Within r2SCAN-L, monoclinic PtTeCl2 (P2_1/m) is found to have a calculated widest gap in the density of states around EF of 1.496 eV and a calculated electronic gap between occupied and empty levels of 1.496 eV. Within HSEsol, neutral interstitial H in tetragonal ReSSe (I-4m2) (24-atom cell) (remark: doubtful) is found to have a total spin magnetic moment of the cell of 0.000 Bohr magnetons and a maximum atom-resolved spin moment of 0.000 Bohr magnetons. A neutral Ru-on-W antisite in W2Ru5Ir (I4/mmm) (32-atom cell, from the pure elements) was studied in HSE06 hybrid DFT (remark: doubtful: it includes the strain energy of another functional's geometry), where its E_form equals 1.48 eV. Au replacing Mg in hexagonal MoMgN2 (P6_3/mmc) (1 in 8) was studied in r2SCAN meta-GGA (remark: doubtful), where its total spin magnetic moment of the cell equals 0.400 Bohr magnetons and its maximum atom-resolved spin moment equals 0.140 Bohr magnetons. Within HSE06 hybrid DFT, a (11-20) slab of trigonal TlMgO6I (P312) (10.4 Å film) is found to have a calculated energy band gap of 2.05 eV. Within DFT (PBEsol), a neutral Al-on-Nb antisite defect in rhombohedral AlCr3Nb2 (R-3m) (24-atom cell, from the pure elements) is found to have an E_form of 0.81 eV. A (0001) slab of Ir (about 13 Å thick, with Pt for the outermost Ir) was studied in HSE06 hybrid DFT, where its calculated energy band gap equals 0.00 eV. Within r2SCAN meta-GGA, trigonal InPd6Gd2 (P-3m1) is found to have an elastic stiffness coefficient c13 of 95.68 GPa, an elastic stiffness coefficient c33 of 138.2 GPa, an elastic stiffness coefficient c44 of 11.72 GPa, a maximum atom-resolved spin moment of 7.092 Bohr magnetons, a Poisson's ratio (Voigt–Reuss–Hill average) of 0.404 and a longitudinal wave velocity of the polycrystalline aggregate of 3.785 km/s. Within r2SCAN+rVV10, Bi replacing Si in monoclinic Pt3Si (1 in 8) is found to have a density of states within about 0.4 eV of the Fermi energy of 0.316 states/eV per atom. A (110) slab of tetragonal CuAuPt4 (P4/mmm) (9.8 Å film) was studied in r2SCAN meta-GGA, where its work function φ equals 5.51 eV. orthorhombic InZn2La (Pmma) was studied in r2SCAN meta-GGA, where its density of states within about 0.4 eV of the Fermi energy equals 0.418 states/eV per atom. orthorhombic Nb5TiGe2 (Amm2) was studied in r2SCAN meta-GGA, where its volume equals 16.9 Å³/atom.